Computed values

tetragonal ZrH<sub>2</sub> | LDA | mean density of states in a window of roughly ±0.4 eV centred on E<sub>F</sub>: 0.249 states/eV per atom
LaCa<sub>3</sub>Si<sub>8</sub> [No. 115], Al atom occupying a Si lattice site (site 1 of 4), 6.25% Al-doped | revPBE | mean density of states in a window of roughly ±0.4 eV centred on E<sub>F</sub>: 0.313 states/eV per atom
Si<sub>12</sub>C<sub>10</sub>SnGe [No. 38] | LDA | mean density of states in a window of roughly ±0.4 eV centred on E<sub>F</sub>: 0.069 states/eV per atom
Y<sub>2</sub>PCl<sub>3</sub> [No. 123], S atom occupying a P lattice site, on 1 of 4 sublattice sites | r²SCAN | mean density of states in a window of roughly ±0.4 eV centred on E<sub>F</sub>: 0.101 states/eV per atom
Au<sub>5</sub>Sb [No. 155] | PBE+D3(BJ) (remark: doubtful) | mean density of states in a window of roughly ±0.4 eV centred on E<sub>F</sub>: 0.295 states/eV per atom
Pt2ZnHgSi4 [P-3m1] | LDA | mean density of states in a window of roughly ±0.4 eV centred on E<sub>F</sub>: 0.363 states/eV per atom
AlTi [No. 187], Sc atom occupying a Ti lattice site, on 1 of 18 sublattice sites | GGA-PBE | mean density of states in a window of roughly ±0.4 eV centred on E<sub>F</sub>: 1.073 states/eV per atom
NiCo<sub>2</sub>Si<sub>6</sub> [No. 164], neutral Si-on-Co antisite defect, 36-site supercell | r²SCAN | mean density of states in a window of roughly ±0.4 eV centred on E<sub>F</sub>: 0.197 states/eV per atom
ZrTiN2 [R-3m], V substituting for Ti, 25% V | LDA | mean density of states in a window of roughly ±0.4 eV centred on E<sub>F</sub>: 0.413 states/eV per atom | max. atomic spin moment m<sub>s</sub>: 0.000 Bohr magnetons
W<sub>3</sub>NbS<sub>4</sub>Se<sub>4</sub> [No. 156], neutral W vacancy (site 3 of 3), 36-site supercell | PBE+D3(BJ) | mean density of states in a window of roughly ±0.4 eV centred on E<sub>F</sub>: 0.406 states/eV per atom
Pt5AgCu3Al3 [P2/m] | GGA-PBEsol | mean density of states in a window of roughly ±0.4 eV centred on E<sub>F</sub>: 0.221 states/eV per atom
TiLiO<sub>2</sub> [No. 141] | GGA-PBE | mean density of states in a window of roughly ±0.4 eV centred on E<sub>F</sub>: 0.320 states/eV per atom
Ta2NbCN2 [P3m1] | GGA-PBE | mean density of states in a window of roughly ±0.4 eV centred on E<sub>F</sub>: 0.392 states/eV per atom
FeRu<sub>2</sub>V [No. 225], Mo atom occupying a vanadium lattice site, on 1 of 8 sublattice sites | GGA-PBEsol | mean density of states in a window of roughly ±0.4 eV centred on E<sub>F</sub>: 0.962 states/eV per atom | net spin magnetic moment per cell: 32.83 Bohr magnetons | max. atomic spin moment m<sub>s</sub>: 2.897 Bohr magnetons
TaZrHf<sub>2</sub>Si<sub>8</sub> [No. 21] | r²SCAN | mean density of states in a window of roughly ±0.4 eV centred on E<sub>F</sub>: 0.231 states/eV per atom
hcp Al, (10-10) surface plane, 9.8 Å thick film | PW91 | mean density of states in a window of roughly ±0.4 eV centred on E<sub>F</sub>: 0.465 states/eV per atom
MoTaN<sub>2</sub> [No. 143], neutral Ta vacancy (6-fold site), 36-site supercell | r²SCAN | mean density of states in a window of roughly ±0.4 eV centred on E<sub>F</sub>: 0.359 states/eV per atom
NiPtCo [No. 156], Cu atom occupying a Ni lattice site, 11.1% Cu-doped | GGA-PBEsol | mean density of states in a window of roughly ±0.4 eV centred on E<sub>F</sub>: 1.173 states/eV per atom | spin polarization P close to the Fermi level: -64.40 % | net spin magnetic moment per cell: 23.4 Bohr magnetons | max. atomic spin moment m<sub>s</sub>: 1.807 Bohr magnetons
SrCu2Sb2 [P4/nmm], neutral Sr interstitial, 30-atom cell | GGA-PBEsol | mean density of states in a window of roughly ±0.4 eV centred on E<sub>F</sub>: 0.281 states/eV per atom
TaSiC2 [P3m1] | r²SCAN (remark: doubtful) | mean density of states in a window of roughly ±0.4 eV centred on E<sub>F</sub>: 0.165 states/eV per atom
Ti4Al2CN [P-3m1], Ga substituting for Al, 25% Ga | GGA-PBEsol | mean density of states in a window of roughly ±0.4 eV centred on E<sub>F</sub>: 0.418 states/eV per atom
Nb2AlC MAX phase [P63/mmc], neutral Al-on-C antisite, 32-atom cell | GGA-PBE | mean density of states in a window of roughly ±0.4 eV centred on E<sub>F</sub>: 0.371 states/eV per atom
CuAl [No. 166], Ag atom occupying a Cu lattice site, on 1 of 16 sublattice sites | MS2 | mean density of states in a window of roughly ±0.4 eV centred on E<sub>F</sub>: 0.308 states/eV per atom
ZrHf<sub>2</sub>C<sub>3</sub> [No. 164], Cl atom occupying a C lattice site (next to 3 Hf and 3 Zr), on 1 of 12 sublattice sites | GGA-PBE | mean density of states in a window of roughly ±0.4 eV centred on E<sub>F</sub>: 0.183 states/eV per atom
HfSrSb<sub>2</sub> [No. 166], Ge atom occupying a Sb lattice site, on 1 of 14 sublattice sites | LDA | mean density of states in a window of roughly ±0.4 eV centred on E<sub>F</sub>: 0.266 states/eV per atom
MoAl<sub>7</sub> [No. 200], neutral C in an interstitial position, 32-site supercell | GGA-PBEsol | mean density of states in a window of roughly ±0.4 eV centred on E<sub>F</sub>: 0.258 states/eV per atom
Y2Pd2Pb [P4/mbm] | GGA-PBEsol | mean density of states in a window of roughly ±0.4 eV centred on E<sub>F</sub>: 0.540 states/eV per atom
rutile RhO<sub>2</sub> | GGA-PBE | mean density of states in a window of roughly ±0.4 eV centred on E<sub>F</sub>: 0.565 states/eV per atom
WGeSi [No. 38] | r²SCAN | mean density of states in a window of roughly ±0.4 eV centred on E<sub>F</sub>: 0.157 states/eV per atom
antifluorite Rh<sub>2</sub>P, neutral Rh-on-P antisite defect, 24-site supercell | GGA-PBE | mean density of states in a window of roughly ±0.4 eV centred on E<sub>F</sub>: 0.565 states/eV per atom
Al<sub>2</sub>RuBiO<sub>6</sub> [No. 146] | vdW-DF-cx (remark: doubtful) | mean density of states in a window of roughly ±0.4 eV centred on E<sub>F</sub>: 0.363 states/eV per atom | spin polarization P close to the Fermi level: -68.59 %
In<sub>2</sub>AgNa<sub>3</sub> [No. 227], Au atom occupying an Ag lattice site, on 1 of 4 sublattice sites | r²SCAN+rVV10 | mean density of states in a window of roughly ±0.4 eV centred on E<sub>F</sub>: 0.331 states/eV per atom